1. cubic zirconium mononitride: r2SCAN, harmonic top of the phonon spectrum by r2SCAN 508 cm⁻¹, lowest phonon among the waves that double the cell (negative if imaginary) by r2SCAN 157 cm⁻¹, ratio of the lowest phonon gap's upper edge to its lower by r2SCAN (1 if there is no gap) 1.903
2. IrGe (space group Pnma): r2SCAN, harmonic top of the phonon spectrum by r2SCAN 263 cm⁻¹, lowest phonon among the waves that double the cell (negative if imaginary) by r2SCAN 34 cm⁻¹, ratio of the lowest phonon gap's upper edge to its lower (1 if there is no gap) by r2SCAN 1, root-mean-square displacement of Ge along one axis at 0 K by r2SCAN 0.0379 Å, mean frequency of Ge's vibrations by r2SCAN 193 cm⁻¹, mean force constant of Ge by r2SCAN 173 N/m